Simulation summary

CrGeTe3 (R-3), (0001) surface, ending in 3 Te over Ge, from the bulk band edges by r2SCAN+rVV10 -> E$_{vac}$ − E$_{CBM}$ 4.67 eV
Cu2MgIn2S5 (Cm), (20-1) surface, ending in half a plane of Cu over S and In, from the bulk band edges by DFT-HSE06 -> E$_{vac}$ − E$_{CBM}$ 3.29 eV
Ca$_{5}$Ga$_{6}$O$_{14}$(010) surface (Cmc2$_{1}$), outermost layer 2 O (out of CaO$_{2}$), subsurface O, half a layer of Ga, Ca (out of CaO$_{2}$) and 2 O, from the bulk band edges by DFT-HSE06 -> E$_{vac}$ − E$_{CBM}$ 2.40 eV
ordered BeSn$_{0.5}$Si$_{0.5}$As$_{2}$(101) surface (I-4), outermost layer Be, subsurface As and Sn, from the bulk band edges by DFT-r2SCAN -> E$_{vac}$ − E$_{CBM}$ 4.16 eV
NH4Ga(NH3)F4 (C2/m), (110) surface, ending in H over H and NH2, from the bulk band edges by DFT-HSE06 -> E$_{vac}$ − E$_{CBM}$ 0.78 eV
ordered CuInSe$_{1.5}$S$_{0.5}$(110) surface (C2), outermost layer Cu, subsurface Se, from the bulk band edges by DFT-r2SCAN -> E$_{vac}$ − E$_{CBM}$ 4.98 eV
Ba3CaPdO6 (R-3c), (10-11) surface, ending in O over BaCa, from the bulk band edges by DFT-r2SCAN -> E$_{vac}$ − E$_{CBM}$ 1.37 eV
LaY15O24 (C2), (001) surface, ending in YO3 over LaY, from the bulk band edges by DFT-HSE06 -> E$_{vac}$ − E$_{CBM}$ -0.04 eV
ordered Ba$_{1.5}$Ca$_{0.5}$Sn(010) surface (Ibam), outermost layer Ba, subsurface Sn, from the bulk band edges by DFT-r2SCAN -> E$_{vac}$ − E$_{CBM}$ 1.68 eV
fresnoite-type Ba$_{2}$VSi$_{2}$O$_{8}$(110) surface, outermost layer SiO, subsurface 2 O, from the bulk band edges by r2SCAN+U -> E$_{vac}$ − E$_{CBM}$ 2.88 eV
ordered CdGe$_{0.5}$Si$_{0.5}$As$_{2}$(001) surface (I-4), outermost layer half a layer of CdGe, subsurface 2 As, from the bulk band edges by DFT-HSE06 -> E$_{vac}$ − E$_{CBM}$ 3.95 eV
CoGeTe$_{3}$(0001) surface (R-3), outermost layer 3 Te, subsurface Ge, from the bulk band edges by DFT-HSE06 -> E$_{vac}$ − E$_{CBM}$ 4.33 eV